Calculated properties

At the MACE-MPA-0+D3(BJ) (machine-learned potential) level, SrCa3SiGe (Pmc21) shows an energy relative to the Pm ordering of 0.551 meV/atom.

According to r2SCAN, TiV2NiSi2 (R-3m, no. 166) (-3% (0001) biaxial strain) has a V/N of 15 Å3/atom.

According to WC, Ni5Pd (P4/mmm, no. 123) (spin polarisation off) has a density of electronic states g(E) within roughly 0.2 eV on either side of the Fermi level of 2.716 states/eV per atom.

At the WC level, Ga2Al2NP3 (Cm, no. 8) shows a m_e* of 0.33 m0.

At the HSE06 level, Y5P4Sb (R-3m) shows a density of electronic states g(E) within roughly 0.2 eV on either side of the Fermi level of 0.108 states/eV per atom.

At the r2SCAN+rVV10 level, Pd2NiSb4 (R-3m, no. 166) shows a V/N of 21 Å3/atom.

According to LDA, Zn5CdS2Se4 (P1, no. 1) has a theoretical band gap E_g of 1.3 eV.

At the MS1 level, MnFe2In3 (P4/mmm, no. 123) (remark: not the ground state) shows a density of electronic states g(E) within roughly 0.2 eV on either side of the Fermi level of 0.438 states/eV per atom, a spin polarisation near the Fermi level of -36.68 % and a largest on-site spin moment of 3.445 μ_B.

According to GFN1-xTB (tight binding), Cu7Cd (Fm-3m, no. 225) (uniaxial strain ∥ [001]: +0.75%) has a V/N of 14 Å3/atom.

According to r2SCAN0, Al2B3P4As (R3m, no. 160) (-3% (0001) biaxial strain) has a theoretical band gap E_g of 1.3 eV.

At the MACE-MPA-0 (machine-learned potential) level, Pt9AlSn2 (P4/mmm) shows a lowest q = 0 optical phonon frequency ν_opt (minus sign if imaginary) of 47.62 cm⁻¹.

At the PBEsol level, anti-B-sesquioxide-type Mg3N2 shows a m_e* of 0.17 m0.

At the PBEsol level, CaCo2O3 (Cmmm, no. 65) shows a density of electronic states g(E) within roughly 0.4 eV on either side of the Fermi level of 0.836 states/eV per atom, a spin polarisation near the Fermi level of -67.58 % and a largest on-site spin moment of 1.309 μ_B.

At the SevenNet-0 (machine-learned potential) level, Ga4NbO8 (C2/m, no. 12) shows a formation enthalpy of -2.0 eV per atom.

According to PBEsol, GdYO4 (Cm, no. 8) (fixed LuYO4 cell) has a largest on-site spin moment of 6.772 μ_B.

At the r2SCAN+D3(BJ) level, B4NP2As (Pmm2, no. 25) shows a formation enthalpy of 0.1 eV per atom.